With DFT (r2SCAN), we obtain for TaVPd6 (P4/mmm) a ρλ along the worst axis of 42.4 ×10⁻¹⁶ Ω m². With DFT (r2SCAN), we obtain for NbNiIr (P6_3/mmc) a ρλ along the worst axis of 41.2 ×10⁻¹⁶ Ω m². Calculations on UFe2Si2 (I4/mmm) with DFT (r2SCAN) yield a ρλ along the worst axis of 21.0 ×10⁻¹⁶ Ω m² and a current spin polarization of 73 %. With r2SCAN+rVV10, we obtain for Ta2NbTe6 (C2/m) a ρλ along the worst axis of 96.0 ×10⁻¹⁶ Ω m².